According to GGA-PBEsol, CoMo (Pmma, #51) has a D(E) averaged from about 0.4 eV below to about 0.4 eV above EF of 0.984 states/eV per atom. According to SOGGA, PbHgAg2S2Te2 (Fmm2, #42) has a heat of formation of 0.0 eV per atom. According to MACE-MPA-0 (machine-learned potential), Sn2TiSe6 (C2/m, #12) (remark: doubtful: it includes the strain energy of another functional's geometry) has a heat of formation of -0.6 eV per atom. According to HSE, MnBa2TeO6 (Fm-3m, #225) (-0.75% biaxial strain in the (001) plane) (remark: not the ground state) has a total magnetic moment per atom of 0.5 μB/atom. According to PBEsol+D3(BJ), ordered In0.5Ga0.5Se (P3m1, #156) (at 1 GPa) has a volume per atom of 24 Å3/atom. According to PET-OMAD-S (machine-learned potential), MgLiTeI (P3m1, #156) has a K0 of 24 GPa. According to HSE, beta-HfMo2O8 (C2/c) (-2% biaxial strain in the (001) plane) (remark: doubtful: the cell may not be fully relaxed; without LO-TO splitting) has a highest Γ-point phonon frequency of 1075 cm-1. At the GGA-PBEsol level, ZnMg5TeS2Se3 (P1, #1) shows a theoretical band gap of 2.2 eV.